DFT results

[r2SCAN+D3(BJ)] ceria (CeO2) (space group Fm-3m), +4.5% shear strain between [001] and [110]: strain-induced change in total energy = 4.854 meV per atom, tangential stress = 2.602 GPa
[MACE-MPA-0 (machine-learned potential)] iron aluminum silicide (Fe2AlSi) (space group P4/mmm), -1.2% isotropic strain within the (100) plane: strain-induced change in total energy = 3.894 meV per atom, direction-averaged in-plane stress σip (positive for tension) = -4.877 GPa
[PBEsol] AlN (space group R3m), +1.6% uniaxial strain along [0001]: strain-induced change in total energy = 3.130 meV per atom, uniaxial normal stress (compression negative) = 6.127 GPa
[SevenNet-0 (machine-learned potential)] MgBe2ZnS4 (space group P-42m), -1% biaxial strain in the (001) plane: strain-induced change in total energy = 1.173 meV per atom, direction-averaged in-plane stress σip (positive for tension) = -1.054 GPa
[r2SCAN+D3(BJ)] As4Se3Te3 (space group Cm), -1% biaxial strain in the (100) plane: strain-induced change in total energy = 1.677 meV per atom, direction-averaged in-plane stress σip (positive for tension) = -1.075 GPa
[PET-OMAD-S (machine-learned potential)] t-HfO2, +3% isotropic strain within the (110) plane: strain-induced change in total energy = 22.68 meV per atom, direction-averaged in-plane stress σip (positive for tension) = 10.38 GPa
[GFN1-xTB (tight binding)] r-BN, ε_[11-20] = -2%, uniaxial: strain-induced change in total energy = 9.198 meV per atom, uniaxial normal stress (compression negative) = -16.07 GPa
[MACE-MPA-0 (machine-learned potential)] calcium lead tin telluride (CaPb2SnTe4) (space group P4/mmm), -1.2% isotropic strain within the (001) plane: strain-induced change in total energy = 3.146 meV per atom, direction-averaged in-plane stress σip (positive for tension) = -1.263 GPa
[PBEsol] barium osmium bismuth oxide (Ba2OsBiO6) (space group R-3), ε_[1-100] = -1.5%, uniaxial (remark: not the ground state; doubtful: the cells may differ in a second way, such as a distortion that only some of them made, so their differences needn't come from the stated change): strain-induced change in total energy = 0.132 meV per atom, uniaxial normal stress (compression negative) = 0.480 GPa
[SevenNet-l3i5 (machine-learned potential)] hexagonal-diamond Ge (space group P6_3/mmc), +1.2% isotropic strain within the (11-20) plane: strain-induced change in total energy = 2.139 meV per atom, direction-averaged in-plane stress σip (positive for tension) = 1.174 GPa
[PBEsol] hafnium zirconium carbide (HfZr2C3) (space group P3m1), +1.6% biaxial strain parallel to (0001), zero out-of-plane strain: strain-induced change in total energy = 8.583 meV per atom, direction-averaged in-plane stress σip (positive for tension) = 5.251 GPa
[r2SCAN] Sc2InAlN4 (space group R-3m), +2% uniaxial strain along [0001]: strain-induced change in total energy = 5.386 meV per atom, uniaxial normal stress (compression negative) = 8.211 GPa
[r2SCAN+rVV10] tantalum niobium cobalt germanide (Ta3NbCo4Ge4) (space group P-43m), ε = +1% along [110], all other strain components zero: strain-induced change in total energy = 1.674 meV per atom, uniaxial normal stress (compression negative) = 3.533 GPa
[GFN1-xTB (tight binding)] O5SeTi6 (space group P-62m), -2% isotropic strain within the (10-10) plane: strain-induced change in total energy = 8.773 meV per atom, direction-averaged in-plane stress σip (positive for tension) = -6.230 GPa
[PBEsol] wurtzite-stannite CdCu2Se4Si, ε_[010] = +2%, uniaxial: strain-induced change in total energy = 1.841 meV per atom, uniaxial normal stress (compression negative) = 1.359 GPa
[GFN1-xTB (tight binding)] B1 InN, ε = +1% along [111], all other strain components zero: strain-induced change in total energy = 0.994 meV per atom, uniaxial normal stress (compression negative) = 1.860 GPa